When CrLi2O2 (P-3m1, trigonal) is calculated with DFT-PBEsol (remark: not the ground state), the atomic volume is 12.4 Å3/atom.